Computed values

O vacancy with added NH near the interface of Al2O3 on GaN(0001), 0.8 Å into amorphous Al2O3 from interface 1 (Ga face, (0001), of GaN); r²SCAN (remark: one site in one model; shallow levels aren't counted); defect charge q stable over the whole GaN bandgap 0.00 e